Computed values

Calculations on CrSn$_{3}$Ge$_{8}$Te$_{12}$ (Cm) with r²SCAN+rVV10 yield a largest atomic moment of 3.80 μB, a magnetisation of 0.07 T, a size of the spin polarisation at Fermi level of 81 % and a lead of parallel spins over the best other order of 10 meV per magnetic atom.